Simulation summary

[r2SCAN] YScZn2 [P4/mmm, no. 123]: Y 4d PDOS at E_F (states/eV/Y atom) = 1.24, Sc 3d PDOS at E_F (states/eV/Sc atom) = 1.58, Zn 3d PDOS at E_F (states/eV/Zn atom) = 0.022
[r2SCAN] Rh2Zn3Sn2 [P63/mmc, no. 194]: Rh 4d PDOS at E_F (states/eV/Rh atom) = 0.49, Zn 3d PDOS at E_F (states/eV/Zn atom) = 0.011, Sn 5s PDOS at E_F (states/eV/Sn atom) = 0.074, Sn 5p PDOS at E_F (states/eV/Sn atom) = 0.52
[r2SCAN] BaAu4Sn6 [P-6m2, no. 187]: Ba 5d PDOS at E_F (states/eV/Ba atom) = 0.28, Au 5d PDOS at E_F (states/eV/Au atom) = 0.082, Sn 5s PDOS at E_F (states/eV/Sn atom) = 0.096, Sn 5p PDOS at E_F (states/eV/Sn atom) = 0.39
[r2SCAN] SrFeSn3 [I4mm]: Sr 4d PDOS at E_F (states/eV/Sr atom) = 0.34, Fe 3d PDOS at E_F (states/eV/Fe atom) = 1.02, Sn 5s PDOS at E_F (states/eV/Sn atom) = 0.060, Sn 5p PDOS at E_F (states/eV/Sn atom) = 0.39
[r2SCAN] ErPtZn [Pnma]: Er 5d PDOS at E_F (states/eV/Er atom) = 0.62, Pt 5d PDOS at E_F (states/eV/Pt atom) = 0.14, Zn 3d PDOS at E_F (states/eV/Zn atom) = 0.007
[r2SCAN] Sc6Au5 [Immm]: Sc 3d PDOS at E_F (states/eV/Sc atom) = 0.88, Au 5d PDOS at E_F (states/eV/Au atom) = 0.10
[r2SCAN] CuZn4 [Cm, no. 8]: Cu 3d PDOS at E_F (states/eV/Cu atom) = 0.060, Zn 3d PDOS at E_F (states/eV/Zn atom) = 0.005
[r2SCAN+rVV10] Au2InGaSe4 [I-4, no. 82]: Au 5d PDOS at E_F (states/eV/Au atom) = 0.009, In 5s PDOS at E_F (states/eV/In atom) = 0.00, In 5p PDOS at E_F (states/eV/In atom) = 0.00, Ga 4s PDOS at E_F (states/eV/Ga atom) = 0.00, Ga 4p PDOS at E_F (states/eV/Ga atom) = 0.001, Se 4p PDOS at E_F (states/eV/Se atom) = 0.009
[r2SCAN] MoMn2Co [Fm-3m, no. 225]: Mo 4d PDOS at E_F (states/eV/Mo atom) = 0.53, Mn 3d PDOS at E_F (states/eV/Mn atom) = 0.24, Co 3d PDOS at E_F (states/eV/Co atom) = 0.29
[r2SCAN] YMgAl [P-62m, no. 189]: Y 4d PDOS at E_F (states/eV/Y atom) = 0.30, Al 3p PDOS at E_F (states/eV/Al atom) = 0.11
[r2SCAN] Ti2CuGa [P4/mmm, no. 123]: Ti 3d PDOS at E_F (states/eV/Ti atom) = 0.73, Cu 3d PDOS at E_F (states/eV/Cu atom) = 0.14, Ga 4s PDOS at E_F (states/eV/Ga atom) = 0.004, Ga 4p PDOS at E_F (states/eV/Ga atom) = 0.24
[r2SCAN] La2MgGe3 [Pnma]: La 5d PDOS at E_F (states/eV/La atom) = 0.15, La 4f PDOS at E_F (states/eV/La atom) = 0.030, Ge 4s PDOS at E_F (states/eV/Ge atom) = 0.004, Ge 4p PDOS at E_F (states/eV/Ge atom) = 0.082
[r2SCAN] LaRuGeSi2 [I4mm]: La 5d PDOS at E_F (states/eV/La atom) = 0.28, La 4f PDOS at E_F (states/eV/La atom) = 0.10, Ru 4d PDOS at E_F (states/eV/Ru atom) = 0.55, Ge 4s PDOS at E_F (states/eV/Ge atom) = 0.024, Ge 4p PDOS at E_F (states/eV/Ge atom) = 0.27, Si 3p PDOS at E_F (states/eV/Si atom) = 0.19
[r2SCAN] Pd2Bi2Te [Cmc21]: Pd 4d PDOS at E_F (states/eV/Pd atom) = 0.21, Bi 6s PDOS at E_F (states/eV/Bi atom) = 0.035, Bi 6p PDOS at E_F (states/eV/Bi atom) = 0.43, Te 5s PDOS at E_F (states/eV/Te atom) = 0.039, Te 5p PDOS at E_F (states/eV/Te atom) = 0.41
[r2SCAN] La3Zn2Al7 [R-3m, no. 166]: La 5d PDOS at E_F (states/eV/La atom) = 0.47, La 4f PDOS at E_F (states/eV/La atom) = 0.072, Zn 3d PDOS at E_F (states/eV/Zn atom) = 0.007, Al 3p PDOS at E_F (states/eV/Al atom) = 0.13
[r2SCAN] Sc4Sb2AsTe [P2/m, no. 10]: Sc 3d PDOS at E_F (states/eV/Sc atom) = 0.48, Sb 5s PDOS at E_F (states/eV/Sb atom) = 0.002, Sb 5p PDOS at E_F (states/eV/Sb atom) = 0.069, As 4s PDOS at E_F (states/eV/As atom) = 0.002, As 4p PDOS at E_F (states/eV/As atom) = 0.049, Te 5s PDOS at E_F (states/eV/Te atom) = 0.003
[r2SCAN] NbNi9Cu2 [P4/mmm, no. 123]: Nb 4d PDOS at E_F (states/eV/Nb atom) = 0.55, Ni 3d PDOS at E_F (states/eV/Ni atom) = 0.71, Cu 3d PDOS at E_F (states/eV/Cu atom) = 0.27
[r2SCAN] Zr3Tc [Immm]: Zr 4d PDOS at E_F (states/eV/Zr atom) = 0.86, Tc 4d PDOS at E_F (states/eV/Tc atom) = 0.30
[r2SCAN] Hf2NbZn6 [P6/mmm, no. 191]: Hf 5d PDOS at E_F (states/eV/Hf atom) = 1.49, Nb 4d PDOS at E_F (states/eV/Nb atom) = 1.17, Zn 3d PDOS at E_F (states/eV/Zn atom) = 0.023
[r2SCAN] ErMo6S8 [R-3, no. 148]: Er 5d PDOS at E_F (states/eV/Er atom) = 0.13, Mo 4d PDOS at E_F (states/eV/Mo atom) = 0.63, S 3p PDOS at E_F (states/eV/S atom) = 0.17
[r2SCAN+rVV10] MnNb3Se8 [P-6m2, no. 187]: Mn 3d PDOS at E_F (states/eV/Mn atom) = 0.047, Nb 4d PDOS at E_F (states/eV/Nb atom) = 0.97, Se 4p PDOS at E_F (states/eV/Se atom) = 0.12
[r2SCAN] Nb2VIr9 [P4/mmm, no. 123]: Nb 4d PDOS at E_F (states/eV/Nb atom) = 0.20, V 3d PDOS at E_F (states/eV/V atom) = 0.48, Ir 5d PDOS at E_F (states/eV/Ir atom) = 0.33
[r2SCAN] Lu5Ir2 [C2/c, no. 15]: Lu 5d PDOS at E_F (states/eV/Lu atom) = 0.80, Lu 4f PDOS at E_F (states/eV/Lu atom) = 0.003, Ir 5d PDOS at E_F (states/eV/Ir atom) = 0.16
[r2SCAN] Sr2CuAu3Ga4 [P-4m2, no. 115]: Sr 4d PDOS at E_F (states/eV/Sr atom) = 0.52, Cu 3d PDOS at E_F (states/eV/Cu atom) = 0.12, Au 5d PDOS at E_F (states/eV/Au atom) = 0.10, Ga 4s PDOS at E_F (states/eV/Ga atom) = 0.053, Ga 4p PDOS at E_F (states/eV/Ga atom) = 0.55